| Crystal | Functional | Remark | Result |
|---|---|---|---|
| antifluorite-type Na2O(111)–Pd(001) interface | r2SCAN+rVV10 | this method failed a lab check: a work of adhesion's change between two substrates | interfacial work of separation 0.76 J/m2; adhesion energy Wad (capped at twice the metal's surface energy) 0.76 J/m2; contact angle θ 129 degrees |
| Pmn21 Cu2MgSiS4(010)/R-3m Ca2PI(0001) interface | r2SCAN+rVV10 | - | interfacial work of separation 0.18 J/m2; shortest film–substrate distance 3.41 Å; dipole-induced potential shift at the interface 0.36 eV |
| Fm-3m PrN(100) on C2/c Bi2Se3O10(100) | r2SCAN+rVV10 | - | interfacial work of separation 0.88 J/m2; shortest film–substrate distance 1.72 Å; dipole-induced potential shift at the interface -2.20 eV |
| Tl(0001) on BaF2(110) (fluorite structure) | r2SCAN+rVV10 | this method failed a lab check: a work of adhesion's change between two substrates | interfacial work of separation 0.31 J/m2; adhesion energy Wad (capped at twice the metal's surface energy) 0.31 J/m2; contact angle θ 110 degrees |